| Formula | Space group | Theory | Calculated band-gap energy [eV] |
|---|---|---|---|
| Fe₂O(SO₄)₂·7H₂O | P1̄ | HSE06 hybrid DFT | 3.89 |
| Cs₄Na₂BiSb (cesium sodium bismuth antimonide) | P6̄m2 | HSE06 hybrid DFT | 0.80 |
| LiTiNiAl | F-43m | HSE06 hybrid DFT | 1.10 |
| CuAuTe (copper gold telluride) | C2/m | HSE06 hybrid DFT | 0.00 |